{"compound": "HCOOH* → HCOO* + H* on Ir(100)", "method": "optB88-vdW//rev-vdW-DF2", "remark": "not checked against measurements", "reaction energy (each species adsorbed separately) [eV]": -0.80}
{"compound": "the reaction CHCNH* → CHCN* + H* on Al/Cu-terminated θ-CuAl2(101)", "method": "rev-vdW-DF2", "remark": "not checked against measurements", "reaction energy (each species adsorbed separately) [eV]": -0.21}
{"compound": "N(CH₃)₂ detachment step on Hf–N-terminated HfN(100) (HfCp(N(CH₃)₂)2* → HfCp(N(CH₃)₂)* + N(CH₃)₂*)", "method": "r²SCAN+rVV10//rev-vdW-DF2", "remark": "this method puts whole depositions too far uphill", "reaction energy (each species adsorbed separately) [eV]": -0.01}
{"compound": "conversion of adsorbed CCHCHCHCC and adsorbed oxygen into adsorbed CCCHCHCC and adsorbed OH on Rh(100)", "method": "optB88-vdW//rev-vdW-DF2", "remark": "not checked against measurements", "reaction energy (each species adsorbed separately) [eV]": -0.10}
{"compound": "fragmentation of cyclo[CH(SiCl)CHCHCHCH] into Cp and SiCl (all species adsorbed) on the (210) plane of HfSi (Si termination, axes ordered b < c < a)", "method": "rev-vdW-DF2", "remark": "not checked against measurements", "reaction energy (each species adsorbed separately) [eV]": -0.30}
{"compound": "cleavage of adsorbed SiHCl₃ to adsorbed SiHCl₂ plus adsorbed Cl on Ni-terminated δ-Ni₂Si(100) (b < a < c) precovered to 22.9 Ni per nm²", "system": "simulation cell of 1.05 nm² in the surface plane", "method": "r²SCAN+rVV10//rev-vdW-DF2", "remark": "not checked against measurements; may include the slab's own magnetism; an adsorbed state may be short-lived; it may split as it lands", "reaction energy (each species adsorbed separately) [eV]": -2.45}
{"compound": "reaction CH3C(CH2)CH2* → tmm* + H* on Al-terminated NiAl(100)", "system": "tmm: trimethylenemethane", "method": "RPBE//rev-vdW-DF2", "remark": "not checked against measurements", "reaction energy (each species adsorbed separately) [eV]": -0.55}
{"compound": "surface decomposition of AlClI* to AlCl* + I* on the Al termination of Ni₂Al₃(101̄1)", "method": "r²SCAN+rVV10//rev-vdW-DF2", "remark": "this method puts whole depositions too far uphill", "reaction energy (each species adsorbed separately) [eV]": -0.67}